Q: What does DFT-LDA give for ordered Hf0.25Ti0.25Zr0.5O2 [P-42m, no. 111] (remark: doubtful: it includes the strain energy of another functional's geometry)?
A: The ΔH_mix relative to HfZrO4 (Pban) and TiZrO4 (Pban) is -9.048 meV/atom.